crystal, symmetry, functional, remark, result
trigonal Rb2MoF6, No. 164, r2SCAN+U, the magnetic order is undecided, maximum local magnetic moment 1.11 Bohr magnetons; magnetization 0.16 T; magnetic energy difference ΔE = E_other − EFM (lowest-energy other order) 0.0 meV per magnetic atom
orthorhombic MnCo2H3, No. 62, r²SCAN, -, maximum local magnetic moment 2.90 Bohr magnetons; magnetization 1.78 T; absolute value of the spin polarization at EF 10 %; magnetic energy difference ΔE = E_other − EFM (lowest-energy other order) 40.1 meV per magnetic atom
monoclinic NaCrTi2O6, No. 12, r²SCAN, -, maximum local magnetic moment 2.37 Bohr magnetons; magnetization 0.28 T; magnetic energy difference ΔE = E_other − EFM (lowest-energy other order) 0.0 meV per magnetic atom
LiCuO2, Pmmn, r²SCAN, -, maximum local magnetic moment 0.91 Bohr magnetons; magnetization 0.00 T; magnetic energy difference ΔE = E_other − EFM (lowest-energy other order) -99 meV per magnetic atom
LiFeCr2O8, C2/m, r2SCAN+U, -, maximum local magnetic moment 3.99 Bohr magnetons; magnetization 0.00 T; magnetic energy difference ΔE = E_other − EFM (lowest-energy other order) -7.7 meV per magnetic atom
CdFeF6, C2, r2SCAN+U, -, maximum local magnetic moment 3.34 Bohr magnetons; magnetization 0.44 T; magnetic energy difference ΔE = E_other − EFM (lowest-energy other order) 5 meV per magnetic atom
CsCr5Te4S4, C2/m, PBE, -, maximum local magnetic moment 2.64 Bohr magnetons; magnetization 0.11 T; magnetic energy difference ΔE = E_other − EFM (lowest-energy other order) -6 meV per magnetic atom
rhombohedral LuMn5Sb6, No. 148, r²SCAN, -, maximum local magnetic moment 4.13 Bohr magnetons; magnetization 0.81 T; absolute value of the spin polarization at EF 34 %; magnetic energy difference ΔE = E_other − EFM (lowest-energy other order) 81 meV per magnetic atom